Calculated properties

The recoil ejection of N from the surface of clean AlN(10-10) surface (kick 25° from the outward normal at a random open azimuth to the N atom, which has 3 N-Al bonds to the surface and is outermost, 0.93 nm² cell at 0 K) was studied in RPBE on r²SCAN geometries (remark: not checked against measurements), where its unrelaxed removal energy of neutral N (all atoms fixed) equals 8.42 eV.
An O atom (bonded to H and C, and to Hf of the surface; donating an H bond to O) of intact adsorbed acetylacetone (enol) on surface-hydroxylated m-HfO2(-111) (2.3 OH_t and 2.3 OH_br per nm²) (surface concentration Γ = 0.76 nm⁻²) was studied in HSE06 ΔSCF on r²SCAN+rVV10 geometries (remark: its lab check passed, but had no case like this; at best metastable, as a reacted form is lower; a bond of the surface opens), where its O 1s core ionization energy (relative to the vacuum level of the surface with no adsorbate, calibrated using one experimental peak) equals 537.40 eV and its O 1s binding energy shift relative to the substrate peak equals 2.21 eV.
Within PBE0-D3(BJ), gaseous Hf(SiMe3)(OMe)3 is found to have a Hf-Si internuclear separation (center-ligand) of 2.746 Å, a Hf-O internuclear separation (center-ligand) of 1.906 Å, an intrinsic atomic orbital charge on the central Hf of 1.35 e and a Bader partial charge on the Hf centre of 2.38 e.
Within scalar-relativistic PBE0, an isolated pair of neutral Si and Ca atoms (lowest electronic state found, classical scattering by the repulsive part of the potential, by centre-of-mass energy) (remark: not checked against measurements) is found to have a σ_m at 100 eV of 3.34 Å², a σ_m at 300 eV of 1.85 Å², a σ_m at 1000 eV of 0.791 Å² and a σ_m at 3000 eV of 0.343 Å².
The reaction O-[C3H9Si]* + Ru(EtCp)2 → O-Ru(EtCp)* + [C3H9Si]EtCp (Ru(EtCp)2 = bis(ethylcyclopentadienyl)ruthenium) at a full inhibitor layer of (dimethylamino)trimethylsilane (bound by SiMe3(NMe2) + H* → SiC3H9* + C2H7N; 2.7 per nm²) on amorphous Al2O3 with 7.2 OH per nm² (1.11 nm² cell) was studied in ωB97M-V//r²SCAN+rVV10 (remark: not checked against measurements; one patch of a glass that a learned potential made; the slab has a lower form), where its reaction energy from the separated reactants to the adsorbed products equals 3.29 eV and its overall energy change of reaction from isolated reactants to isolated products equals 3.96 eV.
Within r²SCAN + harmonic transition-state theory, an O vacancy near the interface of amorphous HfO2 on amorphous InGaZn4O7 (1.8 Å into the amorphous HfO2 from interface 2, total charge +2, reaction: H in the O vacancy + H on a nearby anion → the vacancy + H2) (remark: one path at one site in one model; only H's modes are counted; no tunnelling; not checked against measurements) is found to have a factor by which the forward reaction is faster with hydrogen than with deuterium at 125 °C of 3.0 and a factor by which the forward reaction is faster with hydrogen than with deuterium at 400 °C of 2.2.
Within rev-vdW-DF2, the CH3C(C)O_ads → CH3CC_ads + O_ads step on the Ru/Si-terminated surface of CsCl-type RuSi(110) (remark: this method missed its lab check; the barrier may be far too high, as the path may not begin at the reactant's lowest pose) is found to have an activation barrier relative to the adsorbed reactant of 0.78 eV.
polar orthorhombic (Pca21) HfO2 with Ce on 3.12% of the cation sites (no applied stress, one quasirandom Hf31CeO64 supercell, single-domain homogeneous reversal by way of the T phase (P4_2/nmc)) was studied in DFT (PBEsol) (remark: the same calculation in r2SCAN+rVV10 missed its lab check; real films switch at far lower fields), where its homogeneous-switching coercive field from the path's steepest slope, forward equals 16.8 MV/cm and its theoretical intrinsic coercivity from the steepest slope of the polarization-reversal path, backward equals 17.1 MV/cm.
Within r²SCAN-D4//ωB97X-D3(BJ), the gas-phase dissociative electron attachment e⁻ + In(C5Me5) → In⁻ + C5Me5 (remark: not checked against measurements; an atom's spin-orbit lowering may be too small) is found to have a thermochemical reaction threshold ΔE(0 K) of 2.28 eV.
Within r2SCAN meta-GGA, an O atom (bonded to 3 In and 1 Ga at 1.88 to 2.26 Å) in a-InGaZnO (In:Ga:Zn = 5:1:6) (defect-free, melt-quenched sample 4) (remark: such values missed their lab check; a learned potential made the glass) is found to have a ¹⁷O quadrupole coupling constant (C_Q) of -1.95 MHz and a quadrupole asymmetry parameter η of 0.76.
TiO2:Al (rutile, 2 Al_Ti + 1 V_O in 8 f.u.) (single-domain epitaxial (110) film at 0 K, biaxial strain of +1%, fixed cell, most stable of the arrangements tested, Cm phase, ideal rutile frame with a ≤ b) was studied in DFT-LDA (remark: the same calculation in r2SCAN+rVV10 missed its lab check; the cell is polar, so this may be a frozen ferroelectric's response; undoped rutile TiO2 comes out much too soft), where its mean static dielectric constant ε_0 equals 64.1, its static ε_r perpendicular to the film surface equals 41.2, its static dielectric constant along a equals 38.1, its ε_b(0) equals 38.1 and its static dielectric constant along c equals 116.
Within RPBE//r²SCAN+rVV10, the reaction O-H* + O-HfCl3* → (O)2HfCl2* + HCl (later ligand exchange; following O-H* + HfCl4 → O-HfCl3* + HCl; the grafted Hf is bonded to one O and one OH of the surface) on Si(100)-(2×1), with one OH and one H on each dimer, and every OH on the same side of the row (1.18 nm² cell) (remark: r2SCAN+rVV10 missed its lab check on barriers) is found to have a forward activation energy of 0.60 eV, a reverse barrier height with respect to the products in their adsorbed state of 0.16 eV and an overall energy barrier including desorption (largest rise from any state to a later one) of 0.60 eV.
Within LAK on r²SCAN geometries, an O atom (bonded to 1 Ga and 3 Zn; to 1 In, 1 Ga and 3 Zn without the defect; 3.18 Å from the defect) at an O vacancy (charge 0; the missing O was bonded to 1 Ga and 3 Zn; nearest metals Zn at 1.7 Å, Zn at 1.8 Å, Ga at 1.8 Å, Zn at 2.6 Å and In at 3.4 Å) in amorphous InGaZnO4 (remark: such values missed their lab check; a learned potential made the glass; the sign means little, as η is near 1) is found to have a ¹⁷O quadrupole coupling constant (C_Q) of -2.30 MHz.
Within r2SCAN meta-GGA, an extra hydrogen atom in an interstitial position near the boundary between Al2O3 (amorphous) and In2O3(001) (bixbyite) (within amorphous Al2O3, 4.9 Å off interface 2, attached to 1 O in charge state q = +1, to 2 Al in charge state q = -1) (remark: one site in one model; shallow levels aren't counted) is found to have a q (stable for all E_F in the bixbyite In2O3 gap) of 1 e.
SiH3SiHSiH3(ads) on C54-TiSi2(111) (Si-term., 17.6 Ti/nm² preadsorbed) (lateral cell area: 1.36 nm²) was studied in optB88-vdW//rev-vdW-DF2 (remark: the same calculation in rev-vdW-DF2 missed its lab check on clean surfaces; an adsorbed state may be short-lived), where its reaction energy of formation from gaseous SiH4 and gaseous H2 equals -2.60 eV and its adsorption energy relative to that on the clean surface (positive = destabilized) equals -1.90 eV.
Within B3LYP-D4/C-PCM with no outer waters, [MoO3(OH)]⁻ in aqueous solution (singlet with a tetrahedral ligand arrangement) is found to have a Mo–O(oxido) bond length of 1.738 Å and a Mo–O(hydroxide) bond distance of 1.916 Å.